crystal & symmetry & system & theory & zero-frequency IPA refractive index n(0) & long-wavelength birefringence in the independent-particle approximation \\
\hline
Ba2LuSi2O2S4F3 & P4/mmm & gap: HSE06, wavelength: 589, thickness: 500 & r²SCAN with independent particles and HSE06's gap, at long wavelengths & 1.82 & 0.017 \\
IrNbO48Sr6Ti4V12 & P-1 & gap: G0W0, wavelength: 589, thickness: 500 & r²SCAN with independent particles and G0W0's gap, at long wavelengths & 2.10 & 0.053 \\
Ca9CdO10 & Cmmm & gap: HSE06, wavelength: 589, thickness: 500 & r²SCAN with independent particles and HSE06's gap, at long wavelengths & 1.87 & 0.002 \\
post-titanite CaGe2O5 & - & gap: HSE06, wavelength: 589, thickness: 500 & r²SCAN with independent particles and HSE06's gap, at long wavelengths & 1.86 & 0.068 \\